Computed values

| Compound | Symmetry | Functional | Transverse speed of sound in a polycrystal [km/s] | Elastic Debye temperature [K] |
|---|---|---|---|---|
| Cs2MnI5Br | I4mm | PBEsol | 1.073 | 105.8 |